Formula; Space group; System; Theory; Remark; Electron effective mass [electron masses]
ordered Sn0.2Si0.8C; P3m1; -; PBE; -; 0.33
Al2BaO6Zr; R32; -; r2SCAN; -; 1.87
AsB3Sb2; Imm2; +1.5% (001) biaxial strain; LDA; -; 0.29
PbSe; -; sheet; PBE; -; 0.12
ordered Ga0.5Al0.5N; P-6m2; -; rSCAN; -; 0.23
ordered Sn0.75Ge0.25O; Cm; -; PBEsol; doubtful: the cell's symmetry or starting geometry may have kept it from a lower structure; 0.32
CaCdMg2S4; Cm; -; LDA; -; 0.24
ordered WS1.5Se0.5; -; atomically thin sheet; PBEsol; doubtful; 0.39